- α-zinc pyrovanadate, oxygen vacancy (Vac_O), site 8f at 0.22 0.42 0.11, in the growth that favours it most: r²SCAN with HSE06 band edges (remark: further charges may be stable) energy of formation for net charge +2 with the electron chemical potential at the VBM -3.93 eV, energy of formation for net charge +1 with the electron chemical potential at the VBM -1.53 eV